DFT results

Crystal & Space group & Functional & Result \\
\hline
La2Pd2Bi & P4/mbm & r2SCAN+rVV10 & absolute value of the nuclear quadrupole coupling constant of palladium 198 MHz; highest pure quadrupole resonance frequency of palladium 59.2 MHz; EFG tensor eigenvalue Vzz for Bi -46.9 ×10²¹ V/m²; asymmetry parameter of the electric field gradient at Bi 0.00; absolute value of the nuclear quadrupole coupling constant of bismuth 479 MHz; highest pure quadrupole resonance frequency of bismuth 79.8 MHz \\
Zn2Y (BaZnFe6O11) & - & r2SCAN+U & absolute value of the nuclear quadrupole coupling constant of zinc 4.50 MHz; highest pure quadrupole resonance frequency of zinc 1.35 MHz \\
Mg2Rh5ZnAs2 & P4/mbm & r2SCAN meta-GGA & absolute value of the nuclear quadrupole coupling constant of zinc 2.21 MHz; highest pure quadrupole resonance frequency of zinc 0.663 MHz; EFG tensor eigenvalue Vzz for As -5.89 ×10²¹ V/m²; asymmetry parameter of the electric field gradient at As 0.14; absolute value of the nuclear quadrupole coupling constant of arsenic 44.3 MHz; highest pure quadrupole resonance frequency of arsenic 22.2 MHz \\
Sn(SH)I & C2/m & r2SCAN+rVV10 & absolute value of the nuclear quadrupole coupling constant of iodine 499 MHz; highest pure quadrupole resonance frequency of iodine 146 MHz \\